DFT results

monoclinic Nb3Te5 (C2/m); r2SCAN+rVV10; net moment: 0.0 μB/atom